Within r2SCAN+rVV10, the band of the Hf-O stretch of O bonded to Ge and Hf (mixed with the Ge-O stretch of O bonded to Ge and Hf; one mode per cell) at the reacting site after the step Ge-O-H* + HfCl4 → Ge-O-HfCl3* + HCl (earlier: GeCl4 binds at O-H and loses Cl as HCl, then H2O replaces the grafted group's Cl with OH, releasing HCl (three times)) on α-cristobalite SiO2(101) surface with 4.9 single silanol groups per nm² (1.6 nm² cell) (remark: not checked against measurements; the product may have lower forms) is found to have a per-cell infrared absorption intensity for light polarized normal to the surface of 13 km/mol.